Computed values

PBEsol predicts that Ga9 La3 Mg2 (#71) has an atomic volume of 20.4 Å³/atom.